[r²SCAN with HSE06 band edges] ZrHfO4 (Cmmm, No. 65), Pt_Hf (remark: a charge may not be stable; such peaks were too low in GaN): peak photon energy emitted if hole capture by the -1 charge state is radiative = 1.86 eV
[HSE06 hybrid DFT] GaAs, Va_Ga-Sn_Ga complex, charge -1, spin 1/2, about C1 symmetry, nucleus: As with 3 Ga at 2.45 to 2.46 Å, with the most spin (remark: probably depends on the cell's size; sensitive to the k-mesh; the isotropic part lacks core polarization; in a test radical the isotropic part was over 25% off the all-electron value): principal HFCC A(⁷⁵As), smallest in magnitude = 242 MHz, principal HFCC A(⁷⁵As), intermediate in magnitude = 244 MHz, ⁷⁵As A-tensor principal value A_3 (ordered by increasing magnitude) = 710 MHz
[r²SCAN+rVV10//rev-vdW-DF2] reaction AlH(iPr-amd)* → AlH* + iPr-amd* on Co(0001), iPr-amd: N,N'-diisopropylacetamidinate (remark: this method puts whole depositions too far uphill; its magnetic state may differ from rev-vdW-DF2's): ΔE_rxn (species adsorbed separately) = -0.07 eV
[PBEsol (partly with r²SCAN force constants) + T-matrix and Boltzmann transport] ZnInGaO4 (R3m), Ir on In's site, ordered model, neutral, averaged over directions (remark: the same calculation in r2SCAN missed its lab check; the real, disordered material conducts heat much less well): lattice thermal conductivity at 300 K for a defect concentration of 1 × 10¹⁷ cm⁻³ = 22.7 W m⁻¹ K⁻¹, lattice thermal conductivity at 300 K for a defect concentration of 1 × 10¹⁸ cm⁻³ = 22.7 W m⁻¹ K⁻¹, κ_ph (T = 300 K, n_def = 1 × 10¹⁹ cm⁻³) = 22.6 W m⁻¹ K⁻¹, phonon thermal conductivity at 300 K and a defect density of 1 × 10²⁰ cm⁻³ = 21.5 W m⁻¹ K⁻¹, lattice thermal conductivity (LTC) with 1 × 10^21 defects/cm^3 at T = 300 K = 16.0 W m⁻¹ K⁻¹
[r2SCAN meta-GGA] TaN (P-62m, No. 189), Ag hopping between interstitial positions (remark: not checked against measurements; may not be converged with the cell's size): transition-state solution energy of Ag, highest saddle, vs. elemental bulk Ag = 13.36 eV
[r²SCAN+rVV10 on rev-vdW-DF2 geometries] pristine (110) face of RuO2, ordered monolayer of the phosphonic acid C12H27O3P (R-PO(OH)2 → RPO3H* + H*, R = dodecyl, H* on a surface anion), grafting density 2.55 molecules/nm², 1 per simulation cell (remark: not checked against measurements; r2SCAN+rVV10's magnetism here may be an artefact; without spin, though the layer may be magnetic): ΔE_rxn per molecule (vs uncoated surface + gas, negative if favourable) = -4.70 eV
[rev-vdW-DF2] the reaction SiF3CH3* → SiF2CH3* + F* on Si-terminated ZrSi2(021) (axes c < a < b) (remark: DFT didn't follow the whole path): silicon-fluorine distance in the activated complex (bond being broken) = 1.76 Å, absolute value of the transition-state imaginary frequency, frozen slab = 80 cm⁻¹, Q_ads^TS (Bader, net) = -0.37 e, ZPE(TS) − ZPE(reactant state) = -0.03 eV
[rev-vdW-DF2] a single Fe adatom on bare CoSi2(111), ending in a Si-Co-Si trilayer (remark: the same calculation in r2SCAN+rVV10 missed its lab check on metal adatoms): E_ad, free-atom reference (negative for exothermic adsorption) = -5.397 eV
[RPBE//rev-vdW-DF2] HCOO on Ru(0001) with 1.9 chd nm⁻² preadsorbed, 1.59 nm² cell, chd: 1,3-cyclohexadiene (remark: the same calculation in rev-vdW-DF2 missed its lab check on clean surfaces; the clean surface's cell may differ in width): change in E_ads with respect to the pristine surface (positive = less strongly bound) = 0.12 eV
[r2SCAN meta-GGA] anatase (TiO2), N_O, μ_tot(q = +6) = 1 μB, μ_tot(q = +5) = 0 μB, q = +5 in a metastable atomic configuration (remark: it has rearranged away from the named sites; one charge is never the lowest (negative U); an unsure charge correction): configuration-coordinate difference ΔQ between the q = +6 and q = +5 equilibrium geometries = 2.22 amu^½ Å, maximum displacement of any atom between the q = +6 and q = +5 geometries = 0.25 Å
[r2SCAN meta-GGA] bulk diffusion of Ti in Ir (remark: this method missed its lab check): migration energy of the substitutional titanium–iridium vacancy complex = 2.86 eV
[HISS] monoclinic ZrO2 (P2_1/c, No. 14), Zr_i, total magnetic moment 0 μB for q = +4 and 1 μB for q = +3 (remark: an unsure charge correction; such values missed their lab check): photon energy of vertical emission on electron capture at charge +4, if radiative = 1.71 eV, vertical electron photoionization energy of the defect in charge state +3 = 3.52 eV
[HSE06 hybrid DFT] Si, Te_Si-Ge_Si complex, total magnetic moment 1 μB for q = +1 and 0 μB for q = 0 (remark: depends on the cell's size; such energies were too low in their lab check): photon energy of vertical emission on electron capture at charge +1, if radiative = 0.11 eV, vertical electron photoionization energy of the defect in charge state 0 = 0.14 eV, vertical optical emission energy, defect to valence band, charge 0 before capture = 1.00 eV, vertical optical ionization energy, hole to the valence band, initial charge state +1 = 1.03 eV
[HSE06 on r²SCAN geometries] amorphous In-Ga-Zn-O (In:Ga:Zn = 10:1:1), In atom (bonded to 5 O; to 6 O without the defect; 2.47 Å from the defect) at an O vacancy (charge +2; the missing O was bonded to 2 In and 1 Zn; nearest metals Zn at 1.7 Å, In at 2.5 Å, In at 2.6 Å, In at 3.4 Å and In at 3.5 Å) (remark: such values missed their lab check, which had only other elements; a learned potential made the glass): C_Q(¹¹⁵In) = 183 MHz
[r²SCAN+rVV10] Ga2SeTe2 monolayer, α-In2Se3 structure, selenium-gallium-tellurium-gallium-tellurium from the bottom, the polar form is the one with its fourfold metal below, in a form with both metals fourfold, on its own relaxed lattice (remark: not checked against measurements; rough, as the gap is nearly or fully closed; the gap closes away from the polar form, so it's sensitive to the k-mesh; the polar form is unstable): energy relative to the polar form = -91.35 meV per 5-atom cell
[r2SCAN meta-GGA] amorphous In-Ga oxide (In:Ga = 2:1), O atom (bonded to 3 In and 1 Ga; to 2 In and 1 Ga without the defect; 3.97 Å from the defect) at an O vacancy (charge +2; the missing O was bonded to 3 In and 1 Ga; nearest metals In at 2.4 Å, Ga at 2.5 Å, In at 2.5 Å, In at 2.6 Å and Ga at 3.3 Å) (remark: not checked against measurements; a learned potential made the glass; includes a lasting rearrangement of the glass; without the cell's charged background, about 0.2 eV higher per unit of positive charge; with the core hole its sign may differ): initial-state chemical shift of the O 1s binding energy from its mean in the defect-free film = 0.07 eV, initial-state oxygen 1s core-electron binding energy minus that of the same atom without the defect = 0.48 eV
[B2GP-PLYP-D3(BJ)//ωB97X-D3(BJ)] gas-phase dissociative electron attachment e⁻ + YH(NEtMe)2 → YH(NEtMe) + NEtMe⁻ (remark: not checked against measurements): thermochemical threshold at 0 K = 3.16 eV
[LAK with a full core hole on r²SCAN geometries] amorphous In-Ga-Zn-O (In:Ga:Zn = 1:4:1), O atom (of a hydroxyl; neighbours Ga at 1.97 Å (which has 5 O), In at 2.15 Å (6 O), Zn at 2.21 Å (5 O); H at 0.997 Å; 1.0 Å from the defect) at interstitial H (charge +1; as a hydroxyl; nearest metals Zn at 2.5 Å, Ga at 2.6 Å, In at 2.6 Å, Ga at 2.8 Å and Ga at 2.8 Å), broadening = 1 eV, energy calibrated to expt. ZnO peak (remark: not checked against measurements; a learned potential made the glass; includes a lasting rearrangement of the glass): cross section at the 1st of 2 maxima in the O K-edge NEXAFS spectrum = 1.71 Mb, oxygen K-edge photoabsorption cross section at peak 2 of 2 = 0.33 Mb
[r²SCAN+rVV10 on rev-vdW-DF2 geometries] pristine Al(111), ordered monolayer of the amine C4H11N (R-NH2 → RNH2*, R = butyl) (remark: this kind of calculation missed its lab check): optimal packing density among 3.63, 4.15 and 4.84 (lowest energy per molecule) = 3.63 molecules/nm²
[ωB97M-V/SMD//B3LYP-D4] the aqueous cleavage of the Al-N bond of AlCl2(H2O)-NHAl(OH)2(H2O) (a cluster model of AlN) by HF2⁻, 3 further explicit waters, etchant at 1 mol/L, a path on which the metal first binds the new group (remark: this method missed its lab check; includes the metal's uptake of water; the metal may hold too few waters; forms with a further bridge, which can be much lower, were left out): ΔE_el(separated reactants → product complex) = -191.9 kJ/mol
[ωB97M-V/SMD//B3LYP-D4] first transition state in the aqueous cleavage of the Si-H bond of Si(OSiH3)2(SiH3)-H (a cluster model of silicon's native oxide) by F⁻ with NH4⁺, 3 further explicit waters, etchant at 1 mol/L, its parts already together, associative path; at this point: Si-F forms: Si–H(leaving group) Wiberg bond index = 0.88, IAO charge on the central Si atom = 1.19 e, intrinsic atomic orbital (IAO) charge of the departing hydrogen = -0.18 e, bond order (Wiberg) of the nascent Si–F bond = 0.17
[harmonic transition-state theory on optB88-vdW//rev-vdW-DF2] dissociation of adsorbed AlBrCl into AlCl* and Br* on Al-terminated ZrAl3(110) (D0₂₃ structure) (remark: the same calculation in rev-vdW-DF2 missed its lab check on barriers): log10(k_f/s⁻¹) at 200 °C = 10.4, log10(k_f/s⁻¹) at 300 °C = 10.8, log10(k_f/s⁻¹) at 400 °C = 11.1, log10 of the backward rate constant in site⁻¹ s⁻¹ at 300 °C and unit coverages = 11.2
[r²SCAN on HSE06 geometries] AlN, Zr_Al-Hf_Al complex, charge +1, spin 1/2, about C1 symmetry, nucleus: Al with 4 N at 1.86 to 1.90 Å, 3.15 Å from the atom with the most spin: e²qQ/h of ²⁷Al = -3.90 MHz, Voronoi spin population of the atom = 0.004 electrons
[RPBE//rev-vdW-DF2] the reaction MoOF4* → MoOF3* + F* on Mo(110) precovered with 10.7 O per nm², 1.12 nm² cell (remark: the layer rearranges into a higher form than its reference, and a lower one may exist; an adsorbed state may be short-lived; the layer has a lower arrangement that the search missed; the reactant is unbound in this method, so this means little): activation barrier relative to the adsorbed reactant = 0.08 eV